Crystal, Space group, Case, Method, Result
strontium copper tungstate, No. 87, "(100)-oriented surface, 5.4 Å film", r2SCAN, avg. NN distance rNN 1.931 Å; distance between the top and bottom atomic planes of the slab 5.374 Å; minimum nearest-neighbour distance 1.746 Å
TiAg4, I4/m, "(100) surface, 12.8 Å film", r2SCAN, avg. NN distance rNN 2.819 Å; distance between the top and bottom atomic planes of the slab 12.21 Å; minimum nearest-neighbour distance 2.789 Å
Ga3NAsSb, No. 44, "(010)-oriented surface, 3.9 Å film", r2SCAN, avg. NN distance rNN 2.165 Å; distance between the top and bottom atomic planes of the slab 4.696 Å; minimum nearest-neighbour distance 1.830 Å
Rh5Ni4, No. 139, "(001)-oriented surface, 7.3 Å film", PBEsol, avg. NN distance rNN 2.503 Å; distance between the top and bottom atomic planes of the slab 5.368 Å; minimum nearest-neighbour distance 2.484 Å
Ti2Pd3, Cmcm, "(110) surface, 17.8 Å film", r2SCAN, avg. NN distance rNN 2.584 Å; distance between the top and bottom atomic planes of the slab 16.84 Å; minimum nearest-neighbour distance 2.486 Å
iridium monoboride, No. 62, "(010)-oriented surface, 3.8 Å film", PBEsol, avg. NN distance rNN 2.052 Å; distance between the top and bottom atomic planes of the slab 1.832 Å; minimum nearest-neighbour distance 2.052 Å
PtPdTe4, No. 12, "(110)-oriented surface, 4.0 Å film", r2SCAN, avg. NN distance rNN 2.586 Å; distance between the top and bottom atomic planes of the slab 2.676 Å; minimum nearest-neighbour distance 2.550 Å
NaLi4NBr2, No. 166, "(11-20)-oriented surface, 5.7 Å film", HSE06, avg. NN distance rNN 2.189 Å; distance between the top and bottom atomic planes of the slab 5.141 Å; minimum nearest-neighbour distance 1.833 Å
scandium oxyiodide, No. 12, "nanosheet, 1 layer", HSE06+D3, avg. NN distance rNN 2.406 Å; thickness between the outermost atoms 6.449 Å; a-axis length 3.855 Å; lattice parameter b 7.195 Å
BaIn2Ir4Sn4, No. 121, "(100)-oriented surface, 10.6 Å film", r2SCAN, avg. NN distance rNN 2.701 Å; distance between the top and bottom atomic planes of the slab 9.960 Å; minimum nearest-neighbour distance 2.559 Å
Ni5Si, P-62m, "(10-10) surface, 3.7 Å film", r2SCAN, avg. NN distance rNN 2.332 Å; distance between the top and bottom atomic planes of the slab 2.303 Å; minimum nearest-neighbour distance 2.293 Å
Sr2In3Bi2, No. 12, "(110)-oriented surface, 4.7 Å film", PBEsol, avg. NN distance rNN 3.132 Å; distance between the top and bottom atomic planes of the slab 3.152 Å; minimum nearest-neighbour distance 2.990 Å
indium monoantimonide, No. 136, "(110)-oriented surface, 8.4 Å film", r2SCAN, avg. NN distance rNN 2.827 Å; distance between the top and bottom atomic planes of the slab 7.371 Å; minimum nearest-neighbour distance 2.797 Å
ScAg8Zn2, No. 12, "(110)-oriented surface, 11.9 Å film", r2SCAN, avg. NN distance rNN 2.739 Å; distance between the top and bottom atomic planes of the slab 10.95 Å; minimum nearest-neighbour distance 2.661 Å
Ca2LaTaO6, No. 12, "(010)-oriented surface, 5.9 Å film", HSE06, avg. NN distance rNN 2.074 Å; distance between the top and bottom atomic planes of the slab 4.753 Å; minimum nearest-neighbour distance 1.834 Å
Sb2STe2, No. 6, "nanosheet, 1 layer", HSE06+D3, avg. NN distance rNN 2.727 Å; thickness between the outermost atoms 7.535 Å; a-axis length 4.114 Å; lattice parameter b 7.281 Å
LaZnPO, No. 129, "(101)-oriented surface, 3.6 Å film", HSE06, avg. NN distance rNN 2.286 Å; distance between the top and bottom atomic planes of the slab 2.016 Å; minimum nearest-neighbour distance 2.233 Å
elpasolite K2NaCrF6, -, "(110)-oriented surface, 8.8 Å film", HSE06, avg. NN distance rNN 2.096 Å; distance between the top and bottom atomic planes of the slab 8.335 Å; minimum nearest-neighbour distance 1.857 Å
InSbSe2, R-3m, "(10-10) surface, 9.6 Å film", PBEsol, avg. NN distance rNN 2.743 Å; distance between the top and bottom atomic planes of the slab 8.567 Å; minimum nearest-neighbour distance 2.617 Å
Y2Sc3GaN6, No. 12, "(100)-oriented surface, 6.9 Å film", HSE06, avg. NN distance rNN 2.134 Å; distance between the top and bottom atomic planes of the slab 4.517 Å; minimum nearest-neighbour distance 2.078 Å
ScHf4Zn5, P4/mmm, "(110) surface, 6.9 Å film", r2SCAN, avg. NN distance rNN 2.801 Å; distance between the top and bottom atomic planes of the slab 4.897 Å; minimum nearest-neighbour distance 2.748 Å
LaAg2Al2, No. 139, "(100)-oriented surface, 9.0 Å film", r2SCAN, avg. NN distance rNN 2.716 Å; distance between the top and bottom atomic planes of the slab 6.852 Å; minimum nearest-neighbour distance 2.528 Å
IrCo4Ni2, No. 160, "(11-20)-oriented surface, 6.3 Å film", r2SCAN, avg. NN distance rNN 2.370 Å; distance between the top and bottom atomic planes of the slab 5.170 Å; minimum nearest-neighbour distance 2.308 Å
Au3In, -, "film with its surfaces parallel to the (001) planes, about 10 Å thick, with Al for the outermost In", PBEsol, avg. NN distance rNN 2.743 Å; thickness between the outermost atoms 7.998 Å; minimum distance d_min from a substitution site to any atom in the rest of the slab 2.641 Å